First-principles data

SiH/Ru(10-15) was studied in rev-vdW-DF2, where its nearest surface Ru distance from adsorbate Si equals 2.41 Å, its nearest surface Ru distance from adsorbate H equals 1.78 Å and its Si-H bond length of the adsorbed species equals 1.76 Å.